Computed values

We ran TASK on Ba2MgCu3P4 [P-4m2] and found that its theoretical bandgap is 0.00 eV.

When the Co-Pt-Al-Ga compound Co4Pt2Al3Ga3 [#47] (SL with (m, n) = (2, 2)) is calculated with r2SCAN, the density of states within about 0.4 eV of the Fermi energy is 0.366 states/eV per atom.